Calculations on Sr2PtPd3 in No. 166 with GGA-PBEsol (remark: without LO-TO splitting) yield a maximum zone-center phonon frequency (no LO-TO splitting) of 221 cm⁻¹.
With GGA-PBEsol, we obtain for ordered PbS0.25Se0.75 in No. 123 a bulk modulus K of 55 GPa.
Calculations on V5Ag in Cmmm with PET-OMAD-S (machine-learned potential) (remark: without LO-TO splitting) yield a maximum zone-center phonon frequency (no LO-TO splitting) of 291 cm⁻¹.
With GGA-PBEsol, we obtain for CuAgGe2N2O2 in Pm (remark: without LO-TO splitting) a maximum zone-center phonon frequency (no LO-TO splitting) of 865 cm⁻¹.
With r²SCAN, we obtain for In2NP in No. 156 an average volume per atom of 20 Å^3/atom.
With GGA-PBEsol, we obtain for TiNbWRu in No. 47 a bulk modulus K of 237 GPa.
With GGA-PBEsol, we obtain for ZrRhPdCu in No. 47 an average volume per atom of 15 Å^3/atom.
Calculations on SeTe2 in No. 1 (+0.5% equibiaxial strain in (001)) with rVV10 (remark: without LO-TO splitting) yield a maximum zone-center phonon frequency (no LO-TO splitting) of 156 cm⁻¹.
Calculations on F in No. 87 (under 1 GPa) with DD-PBE0 yield a calculated minimum direct band gap of 12.47 eV.
Calculations on AgAlSiTeSe3 in No. 1 with r²SCAN yield a ΔEf of -0.5 eV atom⁻¹.
Calculations on Sc2Te in No. 139 (+1.5% equibiaxial strain in (001)) with GGA-PBEsol yield an average volume per atom of 22 Å^3/atom.
With GW (G₀W₀@HSE06), we obtain for Sc2S2Te in No. 71 a calculated minimum direct band gap of 2.656 eV.
Calculations on InB3P3Sb in R3m with GGA-PBEsol yield a lowest zone-center optical phonon frequency (negative if imaginary) of 51.29 cm⁻¹.
Calculations on Ti5Ir in No. 123 with HISS+SOC yield an electronic DOS in a window of about ±0.2 eV centered on the Fermi energy of 0.685 states/eV per atom.
With GGA-PBEsol, we obtain for Mg2Rh4ZnSi in P4/mmm a lowest zone-center optical phonon frequency (negative if imaginary) of 121.1 cm⁻¹, a phonon-limited basal-plane resistivity at room temperature of 4.763 uOhm cm, a ρph(300 K) along c of 4.761 uOhm cm, a λep of 0.131 and an electron mean free path at room temperature of 25.32 nm.
Calculations on Sr4P3N in No. 8 with r2SCAN+SOC yield an average volume per atom of 31 Å^3/atom.
With HSE, we obtain for Al3P2Sb in No. 119 (-1% equibiaxial strain in (001)) a calculated minimum direct band gap of 1.884 eV.
Calculations on CrGa2S4 in No. 164 with HSE yield a maximum local spin moment of 3.685 μ_B.
Calculations on ZrCl4 in No. 121 (under 4 GPa) with HSE06+D3 yield a calculated E_gap of 5.3 eV.
With HSE06+D3(BJ), we obtain for BSe in R-3m (+1.6% biaxial strain in the (0001) plane) an average volume per atom of 16 Å^3/atom.
With GGA-PBEsol, we obtain for CuAgIn2S2Se2 in No. 1 a vt (polycrystal) of 1.891 km s⁻¹ and an elastic-constant Debye temperature TD of 220.2 K.
Calculations on CdSb2 in No. 96 with HSE yield a calculated E_gap of 1.2 eV.
Calculations on TiSi in No. 123 (in the TiAl lattice) with GGA-PBEsol (remark: doubtful) yield an electronic DOS in a window of about ±0.2 eV centered on the Fermi energy of 0.563 states/eV per atom.
With HSE, we obtain for MgPd3Cu2 in No. 164 an elastic stiffness constant C33 of 228.4 GPa, an elastic stiffness constant C44 of 42.04 GPa, a νH of 0.333, a polycrystalline longitudinal elastic wave velocity vl of 4.617 km s⁻¹, a vt (polycrystal) of 2.312 km s⁻¹ and an elastic-constant Debye temperature TD of 319.6 K.
Calculations on LT-TiPtGe (-0.75% uniaxial deformation along [110]) with HSE yield a calculated minimum direct band gap of 2.527 eV.
With r2SCAN+rVV10, we obtain for VPtS3Te in No. 156 a lowest zone-center optical phonon frequency (negative if imaginary) of 24.62 cm⁻¹.
With PET-MAD-S 1.6 (machine-learned potential), we obtain for BaTeI in No. 71 a lowest zone-center optical phonon frequency (negative if imaginary) of 31.86 cm⁻¹.
Calculations on wurtzite CdS (+2% uniaxial deformation along [0001]) with optB88-vdW yield an E_strain of 1.822 meV atom⁻¹ and a uniaxial stress (tension positive) of 1.268 GPa.
With GGA-PBEsol, we obtain for CoWF6 in No. 148 a ΔEf of -2.1 eV atom⁻¹.
With vdW-DF3-opt2, we obtain for Rh3Al in No. 127 an electronic DOS in a window of about ±0.4 eV centered on the Fermi energy of 0.877 states/eV per atom.
With GGA-PBEsol, we obtain for CdBe2S3 in No. 119 a bulk modulus K of 83 GPa.
Calculations on Ca2PdSe in R-3m with GGA-PBEsol yield an effective mass of electrons of 0.09 m₀.